First-principles data

When a (010)-oriented intermetallic TiNbMo2 surface in Imm2, no. 44 (8.8 Å thick film) is calculated with r2SCAN+rVV10 (remark: doubtful: it includes the strain energy of another functional's geometry), the surface energy σ is 2.82 J/m2.
We ran LDA on the (0001) surface of LuOF in R-3m (18.6 Å film) and found that its surface energy σ is 1.30 J/m2.
When a (110) slab of lanthanum platinum germanide (LaPtGe) in I41md, no. 109 (7.5 Å thick film) is calculated with PET-OMat-S (machine-learned potential), the surface energy σ is 0.91 J/m2.
We ran PBE on a (110)-oriented zinc blende indium(III) antimonide surface in F-43m, no. 216 (9.4 Å thick film) and found that its surface energy σ is 0.35 J/m2.
When a (110)-oriented zinc blende mercuric sulfide surface (8.4 Å thick film) is calculated with Stillinger-Weber (force field), the surface energy σ is 0.66 J/m2.
When a (11-20) slab of cadmium zinc oxide (CdZn3O4) in P3m1, no. 156 (8.4 Å thick film) is calculated with PET-OMAD-S (machine-learned potential), the surface energy σ is 0.85 J/m2.
We ran PBE on a (111)-oriented intermetallic PdPt3 surface in Pm-3m, no. 221 (11.4 Å thick film) and found that its surface energy σ is 1.47 J/m2.
We ran MACE-MPA-0 (machine-learned potential) on a (010) slab of scandium indium nitride (Sc3In2N5) in Immm, no. 71 (4.6 Å thick film) and found that its surface energy σ is 1.08 J/m2.
We ran PET-OMAD-S (machine-learned potential) on a (11-20) slab of beryllium cadmium mercury telluride (Be2Cd2HgTe5) in R3m, no. 160 (8.6 Å thick film) and found that its surface energy σ is 0.17 J/m2.
We ran PBE on the (100) surface of TiNbGe2Si2 in C2 (8.5 Å film) (remark: doubtful: it includes the strain energy of another functional's geometry) and found that its surface energy σ is 1.64 J/m2.
When a (110) slab of nantokite (cuprous chloride) (7.7 Å thick film) is calculated with LDA (remark: doubtful: it includes the strain energy of another functional's geometry), the surface energy σ is 0.22 J/m2.
We ran PBE on the (11-20) surface of B2AsSb in P3m1 (3.6 Å film) and found that its surface energy σ is 0.79 J/m2.
When a (11-20) slab of cadmium mercury telluride (Cd4HgTe5) in R3m, no. 160 (9.2 Å thick film) is calculated with PBEsol, the surface energy σ is 0.24 J/m2.
We ran r2SCAN on a (001)-oriented intermetallic PdNi5 surface in P2/m, no. 10 (6.1 Å thick film) (remark: doubtful: it includes the strain energy of another functional's geometry) and found that its surface energy σ is 2.20 J/m2.
When the (010) surface of Ag2ZnSnO4 in C2/m (8.0 Å film) is calculated with LDA (remark: doubtful: it includes the strain energy of another functional's geometry), the surface energy σ is 1.17 J/m2.
As measured, HfC (phase not stated) has a mean surface energy of 1.825 J/m² (1773 K, multiphase equilibrium). We ran PBE on a (001)-oriented rock salt hafnium monocarbide surface (13.8 Å thick film) (remark: doubtful: it includes the strain energy of another functional's geometry) and found that its surface energy σ is 1.74 J/m2.
We ran PBE on the (11-20) surface of AlInN2 in R-3m (7.6 Å film) and found that its surface energy σ is 1.71 J/m2.
We ran PBE on a (100) slab of cobalt nickel boride (CoNiB2) in C2/m, no. 12 (10.8 Å thick film) (remark: doubtful: it includes the strain energy of another functional's geometry) and found that its surface energy σ is 2.14 J/m2.
When the (100) surface of Ga3Al2As5 in Imm2 (6.1 Å film) is calculated with LDA (remark: doubtful: it includes the strain energy of another functional's geometry), the surface energy σ is 0.89 J/m2.
We ran PBE on a (010)-oriented intermetallic TiMo surface in Cmmm, no. 65 (14.0 Å thick film) and found that its surface energy σ is 2.17 J/m2.
We ran r2SCAN on a (11-20)-oriented CuPt-ordered AlGaAs2 surface in R3m, no. 160 (8.0 Å thick film) (remark: doubtful: it includes the strain energy of another functional's geometry) and found that its surface energy σ is 0.78 J/m2.
We ran EAM (force field) on a (110)-oriented B11 ZrAg surface in P4/nmm, no. 129 (9.7 Å thick film) and found that its surface energy σ is 1.30 J/m2.
When a (110)-oriented MoGeSi surface in I4mm, no. 107 (4.6 Å thick film) is calculated with PBE (remark: doubtful: it includes the strain energy of another functional's geometry), the surface energy σ is 1.81 J/m2.
We ran LDA on the (110) surface of Pt2Mo-type VNi2 in Immm (6.1 Å film) (remark: doubtful: it includes the strain energy of another functional's geometry) and found that its surface energy σ is 2.96 J/m2.
We ran r2SCAN+rVV10 on the (110) surface of zinc-blende AlP in F-43m (3.9 Å film) and found that its surface energy σ is 0.94 J/m2.
When a (001)-oriented intermetallic Co2Cu3 surface in Immm, no. 71 (12.2 Å thick film) is calculated with MEAM (force field), the surface energy σ is 1.49 J/m2.
We ran PBEsol on a (11-20)-oriented Na2Li2TeSe surface in R3m, no. 160 (9.4 Å thick film) and found that its surface energy σ is 0.27 J/m2.
We ran PBE on a (11-20)-oriented dimolybdenum nitride surface in R-3m, no. 166 (4.4 Å thick film) and found that its surface energy σ is 2.62 J/m2.
We ran PET-MAD-S 1.6 (machine-learned potential) on the (100) surface of GaAl2Sb2As in Imm2 (6.4 Å film) and found that its surface energy σ is 0.66 J/m2.
When a (001)-oriented Ta3Ge2Si4 surface in C2, no. 5 (20.0 Å thick film) is calculated with PW91 (remark: doubtful: it includes the strain energy of another functional's geometry), the surface energy σ is 1.91 J/m2.
We ran PBEsol on the (110) surface of L10 NiFe in P4/mmm (7.0 Å film) and found that its surface energy σ is 2.76 J/m2.
We ran PBE+D3(BJ) on a (010) slab of gallium aluminum nitride (Ga2AlN3) in Imm2, no. 44 (14.2 Å thick film) (remark: doubtful: it includes the strain energy of another functional's geometry) and found that its surface energy σ is 2.30 J/m2.